Computed values

SOGGA gives monoclinic As1 P2 Se2 in C2/m (remark: doubtful: it includes the strain energy of another functional's geometry) an E<sub>form</sub> of 0.05 eV per atom.
PBEsol gives trigonal Au3 C6 Co1 N6 in P-31m (remark: doubtful: two programs disagree under PBEsol) an E<sub>form</sub> of 0.46 eV per atom.
PBEsol gives orthorhombic ordered ZnSe<sub>0.25</sub>S<sub>0.25</sub>Te<sub>0.5</sub> in Aem2 an E<sub>form</sub> of -0.54 eV per atom.
PBEsol gives TaMn2B in Cmcm an E<sub>form</sub> of -0.52 eV per atom.
MACE-MPA-0+D3(BJ) (machine-learned potential) gives orthorhombic ordered Cd<sub>0.75</sub>Zn<sub>0.25</sub>S<sub>0.75</sub>Se<sub>0.25</sub> in Amm2 an E<sub>form</sub> of -0.66 eV per atom.
MACE-MPA-0 (machine-learned potential) gives SrCaOsH6 in F-43m an E<sub>form</sub> of -0.63 eV per atom.
PBEsol predicts that monoclinic Cs2 Hg1 Po2 in C2/m has an E<sub>form</sub> of -0.61 eV per atom.
PET-OMat-S (machine-learned potential) gives MgCd6Se5Te2 in R3m an E<sub>form</sub> of -0.64 eV per atom.
RPA@r²SCAN gives TiNi3 in P63/mmc an E<sub>form</sub> of -0.41 eV per atom. Experimentally, TiNi3 (hexagonal, P63/mmc) has a formation enthalpy of -139.3 kJ/mol (298 K).
r2SCAN predicts that tetragonal Ag2 Al2 La1 in I4/mmm has an E<sub>form</sub> of -0.38 eV per atom.
SevenNet-l3i5 (machine-learned potential) predicts that rhombohedral Ag3 Pd2 in R-3m has an E<sub>form</sub> of -0.03 eV per atom.
r²SCAN+D3(BJ) predicts that monoclinic P2 S8 Te1 in C2/m has an E<sub>form</sub> of -0.14 eV per atom.